formula & symmetry & system & theory & remark & result \\
\hline
rhombohedral ordered In$_{0.5}$Ga$_{0.5}$Se & R3m & - & PBE+D3(BJ) & - & m$_h$* (harmonic average over directions) 0.125 m₀; isotropic shear modulus μ (Hill approximation) 17.37 GPa; modulus of elasticity (Hill average) 43.30 GPa; elastic stiffness c11 75.39 GPa; elastic stiffness c12 21.49 GPa \\
alpha-quartz SiO2 & P3121 & +1.2% biaxial strain in the (0001) plane & DFT-PBEsol & doubtful & m$_h$* (harmonic average over directions) 3.356 m₀ \\
LaOH & Fddd & - & DFT-PBEsol & - & m$_h$* (harmonic average over directions) 1.118 m₀ \\
cubic double perovskite MgSr$_2$TeO$_6$ & - & - & DFT-PBEsol & doubtful & m$_h$* (harmonic average over directions) 1.071 m₀ \\
hexagonal cesium indium oxide CsInO$_2$ & P6$_3$/mmc & - & DFT-PBE & - & m$_h$* (harmonic average over directions) 0.857 m₀ \\
orthorhombic ordered Sc$_{0.75}$In$_{0.125}$Al$_{0.125}$N & Pmmm & - & DFT-PBEsol & - & m$_h$* (harmonic average over directions) 0.359 m₀ \\
Sn4GeSeTe4 & R3m & - & PW91 & doubtful & m$_h$* (harmonic average over directions) 0.106 m₀ \\
rhombohedral ordered Sc$_{0.5}$Al$_{0.5}$N & R3m & +1.5% (10$\bar{1}$0) biaxial strain & mBJ & doubtful: the k-points may have missed a band edge, or a crossing of bands & m$_h$* (harmonic average over directions) 2.463 m₀ \\
rhombohedral indium scandium oxide In$_3$ScO$_6$ & R3 & - & DFT-PBE & doubtful & m$_h$* (harmonic average over directions) 2.002 m₀ \\
GeS & - & two-dimensional structure, at the lattice parameters of GeSe & DFT-PBE & - & m$_h$* (harmonic average over directions) 1.139 m₀ \\
orthorhombic perovskite BaTiO$_3$ & - & +1.5% (010) biaxial strain & GLLB-SC & doubtful & m$_h$* (harmonic average over directions) 1.448 m₀ \\
tetragonal sodium lanthanum titanium oxide NaLaTi$_2$O$_6$ & I$\bar{4}$2m & - & BLYP & doubtful & m$_h$* (harmonic average over directions) 2.078 m₀ \\
cubic potassium niobium oxide KNbO$_3$ & Pm$\bar{3}$m & uniaxial [111] strain of -1.6% & DFT-PBE & doubtful & m$_h$* (harmonic average over directions) 1.509 m₀ \\
1T-HfSe$_2$ & - & -1.5% (0001) biaxial strain & rev-vdW-DF2 & doubtful: the gap is so narrow that the bands may be inverted & m$_h$* (harmonic average over directions) 0.245 m₀ \\
cubic copper cobalt aluminum selenide CuCo$_4$AlSe$_8$ & F$\bar{4}$3m & - & DFT-PBEsol & doubtful: the gap is so narrow that the bands may be inverted & m$_h$* (harmonic average over directions) 2.553 m₀ \\
In5Al3N8 & P3m1 & +0.8% biaxial strain in the (0001) plane & DFT-PBE & - & m$_h$* (harmonic average over directions) 0.278 m₀; energy relative to the unstrained structure 1.325 meV per atom; average in-plane stress (σ$_{xx}$ + σ$_{yy}$)/2 (tensile > 0) 2.147 GPa \\
molybdenum sulfide MoS$_2$ & - & two-dimensional structure, uniaxial ε = +0.5% along the shortest lattice translation & DFT (LDA) & doubtful & m$_h$* (harmonic average over directions) 3.041 m₀ \\
orthorhombic SnCSi$_2$O$_8$ & Pmmm & - & DFT-PBE & - & m$_h$* (harmonic average over directions) 1.626 m₀ \\
rhombohedral lead tin iodide PbSnI$_4$ & R$\bar{3}$m & - & DFT (LDA) & - & m$_h$* (harmonic average over directions) 0.490 m₀; isotropic shear modulus μ (Hill approximation) 8.71 GPa; modulus of elasticity (Hill average) 22.79 GPa; elastic stiffness c11 30.98 GPa; elastic stiffness c12 13.86 GPa \\
cubic sodium beryllium arsenide NaBeAs & F$\bar{4}$3m & - & mBJ & - & m$_h$* (harmonic average over directions) 0.296 m₀ \\
rhombohedral ordered ScGa$_{0.5}$Al$_{0.5}$S$_3$ & R3 & - & DFT-PBEsol & - & m$_h$* (harmonic average over directions) 0.399 m₀; isotropic shear modulus μ (Hill approximation) 27.11 GPa; modulus of elasticity (Hill average) 73.63 GPa; elastic stiffness c11 135.3 GPa; elastic stiffness c12 77.75 GPa \\
trigonal BeZnSeTe & P3m1 & - & DFT-PBE & - & m$_h$* (harmonic average over directions) 0.296 m₀ \\
orthorhombic indium scandium aluminum arsenide InScAlAs$_3$ & Imm2 & - & DFT-PBE & - & m$_h$* (harmonic average over directions) 0.638 m₀ \\
monoclinic ordered Hg$_{0.5}$Zn$_{0.5}$S & Cm & - & GLLB-SC & - & m$_h$* (harmonic average over directions) 0.352 m₀ \\
orthorhombic ordered Pb$_2$SnS$_2$Te$_{0.5}$Se$_{0.5}$ & Amm2 & +0.5% (001) biaxial strain & DFT-PBE & - & m$_h$* (harmonic average over directions) 0.735 m₀; energy relative to the unstrained structure 0.315 meV per atom; average in-plane stress (σ$_{xx}$ + σ$_{yy}$)/2 (tensile > 0) 0.339 GPa \\
vacancy-ordered double perovskite Cs$_2$TiCl$_6$ & - & at p = 6 GPa & DFT-PBE & doubtful & m$_h$* (harmonic average over directions) 1.529 m₀ \\
tetragonal barium zirconium tin oxide Ba$_2$ZrSnO$_6$ & P4/mmm & uniaxial ε_[001] = +3%, ε$_⊥$ = 0 & DFT-PBEsol & doubtful & m$_h$* (harmonic average over directions) 1.456 m₀ \\
orthorhombic ordered Ge$_{0.25}$Si$_{0.75}$O$_2$ & Fmm2 & at p = 6 GPa & DFT-r2SCAN & doubtful & m$_h$* (harmonic average over directions) 2.155 m₀ \\
trigonal ordered Sn$_{0.25}$Ge$_{0.25}$Si$_{0.5}$O$_2$ & P3 & - & PBEsol+D3(BJ) & doubtful & m$_h$* (harmonic average over directions) 2.427 m₀ \\
SnGe4Si & C2 & - & DFT-PBEsol & doubtful & m$_h$* (harmonic average over directions) 0.252 m₀ \\
cubic ordered Si$_{0.625}$Ge$_{0.375}$ & P$\bar{4}$3m & - & revPBE & - & m$_h$* (harmonic average over directions) 0.167 m₀ \\
HgBr & I4/mmm & - & r2SCAN+D3(BJ) & - & m$_h$* (harmonic average over directions) 0.721 m₀ \\